DFT results

bare Ru(0001) surface, C atom (bonded to H and 2 C; one of 2 alike) of intact adsorbed aniline, θ = 0.99 nm⁻²; PBEsol ΔSCF on r2SCAN+rVV10 geometries (remark: not checked against measurements); C 1s core-level shift relative to C bonded to H and 2 C in gas-phase aniline (heavy-atom neighbors at 1.39 and 1.39 Å), with the work function of the adsorbate-free surface added: -0.22 eV
(101)-oriented α-cristobalite SiO2 with a single-silanol surface concentration of 4.9 × 10¹⁴ cm⁻², C atom (in C4H10AlO4; bonded to 3 H and O) of the adsorbed product of the step O-AlMe(OiPr)* + O3 → O-Al(OiPr)(OOOMe)* (earlier: AlMe2(OiPr) monomer binds at O-H and loses Me as CH4), θ = 0.61 nm⁻²; r2SCAN ΔSCF on r2SCAN+rVV10 geometries (remark: not checked against measurements; the product may have lower forms); C 1s CLS (reference: C bonded to 3 H and Al in AlMe2(OiPr) gas): 3.10 eV; initial-state part of the C 1s shift (relative to C bonded to 3 H and Al in gaseous AlMe2(OiPr)): 3.25 eV; final-state (screening) part of the C 1s shift (relative to C bonded to 3 H and Al in gaseous AlMe2(OiPr)): -0.15 eV
Mo(110), with half a layer of O in threefold hollows (2×1), C atom (in C3H9Si; bonded to 3 H and Si; one of 3 alike) of reacted SiMe3(OMe) (split into C3H9Si (on O) and CH3O (on Mo)), coverage 0.89 per nm²; r2SCAN ΔSCF on r2SCAN+rVV10 geometries (remark: not checked against measurements; other products may be lower); core-level C 1s binding-energy shift (relative to C bonded to 3 H and Si in gaseous SiMe3(OMe), after adding the adsorbate-free surface's work function): -0.53 eV; initial-state part of the C 1s shift (relative to C bonded to 3 H and Si in gaseous SiMe3(OMe), after adding the adsorbate-free surface's work function): 1.27 eV; final-state (screening) part of the C 1s shift (relative to C bonded to 3 H and Si in gaseous SiMe3(OMe), after adding the adsorbate-free surface's work function): -1.80 eV
bare α-Al2O3(0001), C atom (in C9H24HfN3; bonded to 2 H, N and C; C-N 1.49 Å, C-C 1.52 Å; one of 2 alike) of the adsorbed product of the step Hf(NEtMe)4 → Hf(NEtMe)3* + NEtMe*, coverage 0.73 per nm²; r2SCAN ΔSCF on r2SCAN+rVV10 geometries (remark: not checked against measurements; the product may have lower forms); C 1s binding energy shift relative to C bonded to 2 H, N and C in gas-phase Hf(NEtMe)4: -0.07 eV; initial-state part of the C 1s shift (relative to C bonded to 2 H, N and C in gaseous Hf(NEtMe)4): 0.75 eV; final-state (screening) part of the C 1s shift (relative to C bonded to 2 H, N and C in gaseous Hf(NEtMe)4): -0.82 eV